Within LAK with a full core hole on r2SCAN geometries, an O atom (neighbours Zn at 1.89 Å (which has 3 O), Ga at 1.92 Å (4 O), Ga at 2.13 Å (5 O), In at 2.22 Å (5 O); 1.81 Å from the defect) at an O vacancy (charge +2; the missing O was bonded to 1 In, 1 Ga and 2 Zn; nearest metals Zn at 2.0 Å, Ga at 2.1 Å, Zn at 2.1 Å, In at 2.9 Å and Zn at 3.1 Å) in InGaZnO4 in a low-density amorphous state at 4.75 g/cm³ (1 eV broadening, energy scale calibrated to ZnO's measured peak) (remark: such values missed their lab check; a learned potential made the glass) is found to have an O K-edge XAS peak position (5th of 5 peaks) of 545.0 eV.